Simulation summary

DD-PBE0 on HSE06 geometries run on hafnium(IV) oxide (HfO₂) (Pca2₁), pair made of an O self-interstitial and an O self-interstitial (Oᵢ–Oᵢ), charge -1, spin 1/2, about C1 symmetry, nucleus: Hf with 9 O at 2.03 to 2.85 Å, 2.08 Å from the atom with the most spin (remark: this charge is never the stable one; the electron may be partly the host's own; the isotropic part lacks core polarization) finished: isotropic ¹⁷⁷Hf hyperfine coupling a = -24.5 MHz, axial ¹⁷⁷Hf hyperfine coupling b (A∥ = a + 2b) = 0.88 MHz
DFT-PBEsol run on α-cristobalite SiO2(101) with 4.9 single silanols per nm², band of the Si-O stretch of O bonded to Ge and Si (mixed with the bend of OH bonded to Ge; Ge-O stretch of O bonded to Ge and Si; 2 modes per cell) at the reacting site before the step Ge-O-H* + HfCl4 → Ge-O-HfCl3* + HCl (earlier: GeCl4 binds at O-H and loses Cl as HCl, then H2O replaces the grafted group's Cl with OH, releasing HCl (three times)), 1.6 nm² cell (remark: not checked against measurements; rough, from few k-points) finished: infrared intensity (per cell, summed over both in-plane directions) = 330 km/mol
HSE06 ΔSCF on r2SCAN+rVV10 geometries run on bare (0001)-oriented β-Si₃N₄ surface, N atom (in C2H6N; bonded to 2 C, and to Si of the surface) of reacted Ti(NMe2)4 (split into C6H18N3Ti (on N and Si) and C2H6N (on Si)), adsorbate coverage of 0.67 per nm² (remark: not checked against measurements; the surface is metastable, as it has a lower form; other products may be lower) finished: core-level N 1s binding-energy shift (relative to N bonded to 2 C and Ti in gaseous Ti(NMe2)4) = 0.94 eV